{"formula": "tin arsenide (SnAs)", "sg": "P63/mmc, No. 194", "xc": "r²SCAN+rVV10", "E_form [eV/atom]": -0.1}
{"formula": "Cu2GaO4", "sg": "I41/amd", "xc": "DFT (r2SCAN)", "mass per unit volume [g/cm^3]": 6.14, "signed distance to the hull of all other phases (positive above) [meV atom⁻¹]": 49, "cohesive energy [eV/atom]": 4.28, "total density of states (TDOS) at EF [per eV per atom]": 0.41}